First-principles data

## Ta$_3$NbO$_{10}$ (No. 25), +1% biaxial strain in the (001) plane
DFT (PBE) results
hole effective mass (harmonic mean over directions): 1.871 mₑ
energy difference ΔE with respect to the unstrained lattice: 2.559 meV/atom
half-trace of the in-plane stress tensor (compression negative): 3.541 GPa

## 1T-hafnium disulphide (No. 164)
PBE+D3(BJ) results
hole effective mass (harmonic mean over directions): 0.656 mₑ